Simulation summary

[r²SCAN+rVV10] amorphous SiO2 with 4.1 OH/nm², reaction C3H9Si* + NH3 → C3H11NSi + H* at a full inhibitor layer of (dimethylamino)trimethylsilane (bound by SiMe3(NMe2) + H* → SiC3H9* + C2H7N; 2.8 per nm²), A = 1.45 nm² per cell (remark: one patch of a glass that a learned potential made; the slab has a lower form): d(H–O) of the new bond in the product = 0.96 Å
[r²SCAN on r²SCAN+rVV10 geometries] free-standing (010) slab of monoclinic (P21/c) Hf0.5Zr0.5O2 with 6 cation layers, layered Hf/Zr ordering, 1 adsorbed HF per face, 27 Å² surface cell (remark: not checked against measurements): surface formation energy (mean of both faces, relative to the crystal and free HF at 0 K) = 0.31 J/m2, formation energy relative to monoclinic P21/c bulk and gas-phase HF at 0 K = 84.7 meV per cation, adsorption energy per HF relative to the bare film (negative if favorable) = -1.920 eV
[r2SCAN] La5Cu4P4O4Cl2 (I4/mmm): unit-cell edge length a = 4.065 Å, unit cell dimension c = 40.849 Å
[PBEsol] polar o-HfO2 with 12.5% of the cations replaced by Al, placed by filling adjacent cation planes normal to its b axis in turn, and 3.12% of the O sites vacant for compensation, Hf28Al4O62 periodic cell, no epitaxial constraint, relaxed lattice (remark: not checked against measurements): Hill bulk modulus, BH = 193 GPa, G_VRH = 97 GPa
[r2SCAN] amorphous oxide with a metal composition of In:Ga:Zn = 2:1:2, O atom (bonded to 1 In, 1 Ga and 1 Zn; 3.47 Å from the defect) at an O vacancy (charge +2; the missing O was bonded to 2 In, 1 Ga and 1 Zn; nearest metals Zn at 2.0 Å, Ga at 2.4 Å, In at 2.4 Å, In at 2.4 Å and Zn at 3.2 Å) (remark: not checked against measurements; a learned potential made the glass; includes a lasting rearrangement of the glass; without the cell's charged background, about 0.2 eV higher per unit of positive charge; with the core hole its sign may differ): O 1s binding energy shift without final-state effects, relative to the O average in the defect-free film = -0.21 eV, defect-induced initial-state shift in the O 1s binding energy of the same atom = 0.13 eV
[transition-state theory on r²SCAN+rVV10] clean Mo(110), reaction Mo(NtBu)2(NMe2)2 → Mo(NtBu)(NMe2)2* + NtBu* (Mo(NtBu)2(NMe2)2 = bis(tert-butylimido)bis(dimethylamido)molybdenum) at a full inhibitor layer of ethanol (bound by EtOH → C2H5O* + ½ H2; 5.9 per nm²), cell footprint 1.54 nm², gas pressure set to 10 Pa (remark: not checked against measurements; a structure isn't fully relaxed; from a constrained structure, not a true saddle; the inhibitors move aside, over an unknown barrier; with estimated vibrations): log10 of the pre-exponential factor for the reaction from the adsorbed state in s⁻¹ at 250 °C = 9.5, log10 k_fwd (k_fwd in s⁻¹, adsorbed reactant) at 250 °C = -35.5
[LDA] wurtzite AlN containing 50 at.% indium relative to total cations, no applied stress, one SQS realization with cell contents Al24In24N48 (remark: the same calculation in r2SCAN+rVV10 missed its lab check): electronic dielectric constant in the basal plane = 5.89, ε∞ parallel to c = 6.16
[harmonic transition-state theory on rev-vdW-DF2] reaction (MeCp)* → cyclo[C(CH2)CHCHCHCH]* + H* on Rh(111) (remark: this method missed its lab check on barriers): 200 °C forward rate constant, log10(k/s⁻¹) = 10.3, 300 °C forward rate constant, log10(k/s⁻¹) = 10.8, 400 °C forward rate constant, log10(k/s⁻¹) = 11.2, log10 of the reverse rate coefficient in s⁻¹ per surface site at 300 °C, for unit coverages of the reacting species = 6.6